{"compound": "Au2LiNaGe2", "space_group": "No. 44", "method": "r²SCAN", "calculated bandgap energy [eV]": 0.0}
{"compound": "ScAl7Ta16O48", "space_group": "Fmmm", "method": "r²SCAN", "calculated bandgap energy [eV]": 0.4}
{"compound": "Ti3Sr2O8", "space_group": "No. 12", "system": "start: r²SCAN", "method": "GW (G0W0@r2SCAN)", "calculated bandgap energy [eV]": 5.0}
{"compound": "Ti2HfO6", "space_group": "No. 136", "method": "r²SCAN", "calculated bandgap energy [eV]": 2.5}
{"compound": "AgAlSnSe4", "space_group": "I-4", "method": "HSE06+D3", "calculated bandgap energy [eV]": 2.2, "experimental value": "AgAlSnSe4 (tetragonal): band gap = 1.85 eV"}
{"compound": "GaNaO2", "space_group": "No. 33", "method": "r2SCAN+rVV10", "calculated bandgap energy [eV]": 3.5}
{"compound": "PdLaNaO3", "space_group": "No. 12", "method": "G0W0 with spin-orbit coupling", "calculated bandgap energy [eV]": 2.2}
{"compound": "BiGeTe3", "space_group": "No. 148", "method": "evGW0", "calculated bandgap energy [eV]": 0.7}
{"compound": "Bi2Pt2Pd", "space_group": "No. 166", "method": "r²SCAN", "calculated bandgap energy [eV]": 0.0}
{"compound": "LiZr36", "space_group": "P-3m1", "system": "no spin", "method": "r²SCAN", "calculated bandgap energy [eV]": 0.0}
{"compound": "SnLi2N2", "space_group": "No. 164", "method": "HSE", "calculated bandgap energy [eV]": 3.2}
{"compound": "SrCa7Sc16Se32", "space_group": "C2/m", "method": "HSEsol", "calculated bandgap energy [eV]": 1.4}